Computed values

1. AlAu2Pt (space group I-4m2, No. 119): EAM (force field) (remark: doubtful: the cell is unstable against strain in DFT) K0 169 GPa
2. InAu5Sb (space group P4/mmm, No. 123): PBEsol K0 118 GPa